{"formula": "bare Si(001)-2×1", "case": "band of the bend of SiH bonded to C and two Si (mixed with the skeletal bend at C bonded to four Si; C-Si stretch of SiH bonded to C and two Cl; the higher in wavenumber of 2 such; one mode per cell) at the reacting site after the step SiH2Cl2(g) → SiHCl2* + H* (at the two atoms of one dimer (bare Si and bare C)), simulation cell of 2.4 nm²", "xc": "r2SCAN+rVV10", "remark": "the product may have lower forms", "harmonic vibrational frequency [1/cm]": 741}